DFT results

formula & symmetry & system & theory & remark & γ$_{surf}$ [J/m^2] \\
\hline
rhombohedral La$_{3}$ZnN(11$\bar{2}$0) slab & R$\bar{3}$c & 14.1 Å film & r2SCAN & - & 0.96 \\
cubic Li$_{2}$CdSb(110) slab & Fm$\bar{3}$m & 4.7 Å film & MACE-MPA-0 (machine-learned potential) & - & 0.40 \\
orthorhombic La$_{6}$PtZn$_{5}$(010) slab & Cmmm & 7.8 Å film & vdW-DF3-opt1 & doubtful: it includes the strain energy of another functional's geometry & 1.00 \\
orthorhombic Ba$_{2}$SrPd(010) slab & Immm & 12.1 Å film & SG4 & doubtful: it includes the strain energy of another functional's geometry & 0.40 \\